{"compound": "calcium tin oxide (Ca3Sn2O7)", "space_group": "Cmcm, no. 63", "system": "p-type carriers", "method": "HSE06 + SOC", "maximum PF/τ at 300 K [×10¹⁰ W/(m K² s)]": 7.0, "maximum PF/τ at 600 K [×10¹⁰ W/(m K² s)]": 15, "maximum PF/τ at 900 K [×10¹⁰ W/(m K² s)]": 21}
{"compound": "cubic barium yttrium tantalate", "system": "H_{i}, growth conditions most conducive to defect formation", "method": "r²SCAN with HSE06 band edges", "remark": "The perfect crystal gains by a distortion that a defect or a carrier set off in another calculation, so it is probably unstable at 0 K, and these numbers are for the undistorted form", "formation energy for EF in the middle of the band gap [eV]": 0.83}
{"compound": "delta-tungstia", "system": "S_{O}, 2i position, fractional coordinates 0.22, 0.03, 1.01", "method": "r²SCAN with HSE06 band edges", "number of unpaired electrons (q = +3)": 1, "number of unpaired electrons (q = +2)": 0.00, "number of unpaired electrons (q = 0)": 0.00}
{"compound": "barium nickel oxide (Ba3NiO4)", "space_group": "R-3, no. 148", "method": "r²SCAN+U", "Vzz at the Ba nucleus [×10²¹ V/m²]": -10.4, "Ba quadrupolar asymmetry parameter ηQ": 0.94, "unsigned quadrupole coupling constant (QCC) of Ba [MHz]": 59.3, "highest-frequency Ba NQR line [MHz]": 33.7, "Vzz at the Ni nucleus [×10²¹ V/m²]": -5.79, "Ni quadrupolar asymmetry parameter ηQ": 0.00}